Simulation summary

| Compound | Symmetry | Case | Method | Remark | Result |
|---|---|---|---|---|---|
| the reaction cyclo[CCCH(O)CHCHCH]* → CHCHCHCCCHO* on Ru(10-11) | - | - | harmonic transition-state theory on r²SCAN+rVV10//rev-vdW-DF2 | the same calculation in rev-vdW-DF2 missed its lab check on barriers | log10 of the forward rate constant in s⁻¹ (200 °C) 6.8; log10 of the forward rate constant in s⁻¹ (300 °C) 8.0; log10 of the forward rate constant in s⁻¹ (400 °C) 8.8; log10 of the backward rate constant in s⁻¹ (300 °C) -0.4 |
| monoclinic (P21/c) ZrO2 with Gd on 12.5% of the cation sites and compensating vacancies on 3.12% of the O sites | - | clamped to the polar phase's (111) plane at +2% biaxial strain, in its own lowest orientation, one quasi-random Zr28Gd4O62 cell | DFT-LDA | not checked against measurements | mean static permittivity (at fixed strain) 20.3; static permittivity normal to the film (at fixed strain, with its long axis at about 55° to the film's normal, its twofold axis at about 55° to the film's normal and the normal within its obtuse angle) 20.5; mean optical permittivity 5.28; lowest principal static permittivity (at fixed strain) 17.9; middle principal static permittivity (at fixed strain) 20.9; highest principal static permittivity (at fixed strain) 22.2 |
| wurtzite GaN | P63mc | Al on Ga's site next to interstitial N, charge 0, spin 1/2, about C1 symmetry, nucleus: N with 1 N at 1.36 Å, 2 Ga at 1.89 to 1.95 Å and 1 Al at 2.15 Å, part of the defect, 1.36 Å from the atom with the most spin | HSE06 hybrid DFT | - | isotropic ¹⁴N hyperfine coupling a 6.47 MHz; axial ¹⁴N hyperfine coupling b (A∥ = a + 2b) 14.8 MHz; quadrupole coupling eQVzz/h of ¹⁴N -4.39 MHz; field-gradient asymmetry η 0.41; net spin on the atom (in its Voronoi cell) 0.259 electrons; net s spin on the atom (in its PAW sphere) 0.005 electrons |
| B-Nb₂O₅ | C2/c, #15 | Mg substituting for Nb (MgNb) | HSE06 hybrid DFT | this charge state isn't settled | distance from the Mg atom to its nearest neighbour, O (charge -1) 1.95 Å; displacement of the Mg atom from the lattice site (charge -1) 0.20 Å; distance from the Mg atom to its nearest neighbour, O (charge -2) 2.02 Å; displacement of the Mg atom from the lattice site (charge -2) 0.18 Å; distance from the Mg atom to its nearest neighbour, O (charge -3) 1.99 Å; displacement of the Mg atom from the lattice site (charge -3) 0.12 Å |
| CH₂/α-quartz SiO₂(0001), geminal silanol density 9.7 nm⁻² | - | adsorbed as the whole molecule, 0.70 per square nanometre | RPBE-D3//r²SCAN+rVV10 | the same calculation in r2SCAN+rVV10 missed its lab check; at best metastable, as a reacted form is lower in r2SCAN+rVV10 | adsorption energy (negative if bound) -0.87 eV |
| orthorhombic Y₂AlGe₃ | Pnma, #62 | r2SCAN cell and atomic positions, with c > a > b | r2SCAN meta-GGA | - | product ρλ of resistivity and mean free path (constant mean free path, along a) 15.6 ×10⁻¹⁶ Ω m²; product ρλ of resistivity and mean free path (constant mean free path, along b) 43.1 ×10⁻¹⁶ Ω m²; product ρλ of resistivity and mean free path (constant mean free path, along c) 54.5 ×10⁻¹⁶ Ω m²; product ρλ of resistivity and mean free path (constant mean free path, from the conductivity's mean over directions) 28.4 ×10⁻¹⁶ Ω m² |
| the coincidence interface of Cu(111) with two sheets of 2H-MoS2 | - | matched at 19:12 surface cells, rotated by 6.6°, MoS2 strained by -0.2% and -0.2% | rev-vdW-DF2 | not checked against measurements; an idealized interface | work of cleaving inside the Cu, leaving its interfacial layer attached 2.90 J/m² |
| NF₃ on the bare (101) surface of anatase TiO₂ | - | adsorbed as the whole molecule, 0.86 per square nanometre | r²SCAN+rVV10 | not checked against measurements; at best metastable, as a reacted form is lower in r2SCAN+rVV10 | adsorption energy (negative if bound) -0.44 eV |
| atomic O coadsorbed with Cp on Mo(110) (Cp preadsorbed at 2.3 per nm²) | - | 1.75 nm² surface supercell | RPBE//rev-vdW-DF2 | the same calculation in rev-vdW-DF2 missed its lab check on clean surfaces | formation energy (against H2O(g) and H2(g)) -1.29 eV |
| Ge | - | H–O defect pair (Hᵢ–Oᵢ), at the experimental lattice parameters, charge state +1 | r2SCAN meta-GGA | - | Bader charge of Ge (mean over 2 atoms 2.1 Å from the defect's centre) 0.41 e; Bader charge of Ge (mean over 2 atoms 2.8 Å from the defect's centre) -0.03 e; Bader charge of Ge (mean over 2 atoms 3.2 Å from the defect's centre) -0.03 e; Bader charge of Ge (mean over 2 atoms 3.4 Å from the defect's centre) -0.01 e; Bader charge of Ge (mean over 4 atoms 3.8 Å from the defect's centre) 0.01 e; Bader charge of Ge (mean over 2 atoms 3.9 Å from the defect's centre) -0.02 e |
| CsCl-type ScCu | - | - | DFT (PBEsol) | not checked against measurements | electron-phonon coupling constant λ 0.419; transport electron-phonon coupling constant λ_tr 0.524; logarithmic average phonon energy ω_log 11.3 meV |
| rhombohedral MoS₂ | - | Y substituting for Mo (YMo) | DD-RSH-CAM | - | distance from the Y atom to its nearest neighbour, S (charge -1) 2.59 Å; displacement of the Y atom from the lattice site (charge -1) 0.01 Å |
| gas-phase reaction MoOCl4 + SiH3OH → MoO(OSiH3)Cl3 + HCl | - | second reactant: a molecular model of a lone silanol, in its smallest model; surface modeled: silica | PBE0-D3(BJ)//ωB97X-D3(BJ) | not checked against measurements | activation enthalpy at 298 K (from separated reactants, singlet path) 9.8 kJ/mol |
| α-Al2O3 | R-3c | P on O's site, net spin 1 μB at charge 0 and 0 μB at charge -1 | r2SCAN meta-GGA | such values missed their lab check | emission width at 0 K (electron capture at charge 0) 0.73 eV; emission width at 0 K (hole capture at charge -1) 0.71 eV |
| Ti–Cr pair (neutral atoms, isolated) | - | lowest electronic state obtained, classical binary collision, repulsive part of the potential only, energy in the centre-of-mass frame | scalar-relativistic ωB97M-V | not checked against measurements | momentum-transfer cross section (at 100 eV) 2.83 Å²; momentum-transfer cross section (at 300 eV) 1.78 Å²; momentum-transfer cross section (at 1000 eV) 0.979 Å²; momentum-transfer cross section (at 3000 eV) 0.477 Å² |
| gaseous La(CF3)2⁻ | - | triplet, rearranged, anion of: bis(trifluoromethyl)lanthanum | ωB97X-D3(BJ) | - | shortest La-C distance 2.563 Å |
| gas-phase reaction Mg(iPr-fmd)2 → Mg(iPr-fmd) + iPr-fmd | - | iPr-fmd: N,N'-diisopropylformamidinato | a collision-limit estimate on ωB97M(2)//PBE0-D3(BJ) | not checked against measurements | log10 of an upper bound on the high-pressure rate constant in s⁻¹ (200 °C) -27.4; log10 of an upper bound on the high-pressure rate constant in s⁻¹ (300 °C) -18.9; log10 of an upper bound on the high-pressure rate constant in s⁻¹ (400 °C) -12.9 |
| amorphous In-Ga-Zn-O (In:Ga:Zn = 4:2:3) | - | H atom (neighbours Zn at 1.69 Å (which has 4 O), In at 1.95 Å (5 O); nearest O at 2.53 and 2.54 Å) at interstitial H (charge -1; as H on metal; nearest metals Zn at 1.7 Å, In at 2.0 Å, Ga at 2.5 Å, Zn at 3.0 Å and In at 3.1 Å) | HSE06 on r²SCAN geometries | such values missed their lab check, which had only other elements; a learned potential made the glass; usually not the lowest form at this charge; includes a lasting rearrangement of the glass | quadrupole coupling C_Q of ²H 0.069 MHz; field-gradient asymmetry η 0.10 |
| H–Li pair (neutral atoms, isolated) | - | lowest electronic state obtained, classical binary collision, repulsive part of the potential only, energy in the centre-of-mass frame | scalar-relativistic PBE0 | not checked against measurements | momentum-transfer cross section (at 100 eV) 0.214 Å²; momentum-transfer cross section (at 300 eV) 0.0570 Å² |
| a Si dangling bond (backed by three O) near the interface of SiO2 on Si(001) (model 2) | - | 2.6 Å into the amorphous SiO2 from interface 1, Fermi level at the VBM of Si, against H2 molecules | r2SCAN meta-GGA | one site in one model; not checked against measurements | formation energy from the H-passivated site (charge 0) 1.92 eV; formation energy from the H-passivated site (charge -1) 3.17 eV |
| W | Im-3m | free-standing 0.62 nm diameter [100] nanowire, 6 atoms per repeat | PBEsol on rescaled r²SCAN geometries | not checked against measurements | excess energy over the bulk crystal (0 K) 2.395 eV/atom; excess energy per nominal surface area (0 K) 3.76 J/m² |
| lanthanum- and titanium-doped Pca2_1 Hf₀.₅Zr₀.₅O₂ with the two dopants on 6.25% and 3.12% of the cation sites respectively and 1.56% of the O sites vacant for charge compensation | - | at zero stress, single quasirandom Zr₁₅Hf₁₄La₂TiO₆₃ supercell without domain walls, tensor axes: 1 long axis, 3 along P (P = 0 in fluorite) | r²SCAN+rVV10 | not checked against measurements | elastic constant C11 334 GPa; elastic constant C22 366 GPa; elastic constant C33 358 GPa; elastic constant C23 121 GPa; elastic constant C13 103 GPa; elastic constant C12 130 GPa |
| molybdenum cluster (n = 4) on a bare AlN(101̄0) substrate | - | energetically preferred flat adsorption geometry | r²SCAN+rVV10 | the flat form isn't level | shortest Mo-Mo distance within the cluster 2.11 Å; shortest distance to a surface N atom 2.07 Å; net Bader charge on the cluster 0.41 e; net Hirshfeld spin moment on the cluster 1.6 μB; adhesion energy against the free cluster frozen in this shape (positive if bound) 9.13 eV |
| Zn(C₂H₅)Cl(ads) → ZnCl(ads) + C₂H₅(ads) on Rh(111) | - | - | optB88-vdW//rev-vdW-DF2 | the same calculation in rev-vdW-DF2 missed its lab check; only an estimate, as no saddle converged; a reactant or product has no intact minimum | energy of the transition state relative to the gas-phase reactant -1.46 eV |
| zinc blende SiC | - | Ga substituting for Si (GaSi), q = -1, without phonon-carrier scattering | HSE06 (partly with r²SCAN force constants) + T-matrix and Boltzmann transport | the same calculation in r2SCAN missed its lab check on dopants that give free carriers; the defect's scattering is probably a little low; may not be converged in the phonon mesh | lattice thermal conductivity at 300 K (1e17 defects/cm³) 539 W/(m K); lattice thermal conductivity at 300 K (1e18 defects/cm³) 523 W/(m K); lattice thermal conductivity at 300 K (1e19 defects/cm³) 437 W/(m K); lattice thermal conductivity at 300 K (1e20 defects/cm³) 261 W/(m K); lattice thermal conductivity at 300 K (1e21 defects/cm³) 116 W/(m K) |
| gas-phase fragmentation [CrOCl₄]⁺ (rearranged structure) → Cl⁺ + CrOCl₃ | - | - | ωB97M-V//ωB97X-D3(BJ) | not checked against measurements; the double hybrid and the other functionals disagree | dissociation energy at 0 K 4.13 eV |
| HfO₂(1̄11) (monoclinic, hydroxylated, 2.3 terminal OH nm⁻² + 2.3 bridging OH nm⁻²) | - | Hf atom (in C4H12HfN2; bonded to 2 N, and to 4 O of the surface) of the adsorbed product of the step O-H* + O-Hf(NMe2)3* → (O)2Hf(NMe2)2* + HNMe2 (earlier: Hf(NMe2)4 binds at O-H and loses NMe2 as HNMe2), coverage 0.76 × 10¹⁴ cm⁻² | r²SCAN on r²SCAN+rVV10 geometries | the product may have lower forms | Bader charge of Hf (ground state) 2.45 e; Bader charge of Hf (with the core hole, counting its charge) 2.52 e; adsorbate's gain of Bader electrons with the core hole (which overstates the charge transfer) 0.49 |
| the aqueous reaction HF + SiF(NH2)3 → NH3 + SiF2(NH2)2 | - | undissociated molecules at 1 mol/L in pure water, no explicit solvent | LC-ωPBE-D3(BJ)/SMD//B3LYP-D4 | checked against only a few measurements; the continuum hydrates HF too weakly | Gibbs energy of reaction at 25 °C -81.0 kJ/mol |
| Y/Ta co-substituted Pca2₁ ZrO₂ (Y on 6.25% of cation sites, Ta on 6.25% of cation sites) | - | (001) thin film under -2% epitaxial strain, equal biaxial, one Zr₂₈Y₂Ta₂O₆₄ SQS supercell, single-domain, Cartesian 1 along the longest lattice vector of the polar cell, 3 along +P with fluorite as the zero of polarization | r2SCAN meta-GGA | not checked against measurements | elastic constant C44 88 GPa; elastic constant C55 94 GPa; elastic constant C66 139 GPa |
| OSG (SiCOH) with one methyl group per three Si atoms (modeled as Si₃₀C₁₀O₅₅H₃₀) | - | one H2 molecule, diffusion bottleneck in a single cell, its center 2.11 Å from the closest atom of the guest-free glass, closest contact d(H···H) = 2.25 Å | r²SCAN+rVV10 | the glass is a bond-switching model; the top is approximate, as no saddle converged | length of the hop over the barrier 6.4 Å; largest net move of an atom of the glass in the hop over the barrier 0.2 Å; barrier of that single hop from its shallower side (at coarser settings) 0.25 eV; barrier of that single hop from its deeper side (at coarser settings) 0.27 eV |
| amorphous In-Ga-Zn-O (In:Ga:Zn = 4:1:1) | - | O atom (bonded to 4 In at 2.13 to 2.28 Å) (the higher in coupling of 2 such), quenched structure 2, no defects | r2SCAN meta-GGA | such values missed their lab check; a learned potential made the glass | quadrupole coupling C_Q of ¹⁷O 1.48 MHz; field-gradient asymmetry η 0.79 |
| the reaction CH3CC* → CH2CC* + H* on Al/Ir-terminated IrAl(110) | - | - | rev-vdW-DF2 | this method missed its lab check | activation barrier from the adsorbed reactant 1.01 eV |